adatom on Ni(111), added Ni atom (originally bonded to 3 Ni) carrying 2 Cl and 1 py (py = pyridine), 1.30 nm² slab cell by r²SCAN+rVV10 (remark: a state may be metastable) -> Bader net atomic charge (NAC) of Ni 0.72 e, summed ligand Bader charge -1.75 e, displacement of the Ni atom toward the vacuum 0.33 Å, smallest bond length linking the nickel atom to the surface 2.40 Å, number of bonds anchoring the nickel atom to the surface that remain 2
ordered Ga0.25Al0.75P (P-43m, cubic), Ni_Ga, chemically ordered alloy by r2SCAN meta-GGA -> Bader charge of the Ni atom in charge state 0 0.48 e, Bader charge of the Ni atom in charge state -1 0.47 e, Bader charge of the Ni atom in charge state -2 0.28 e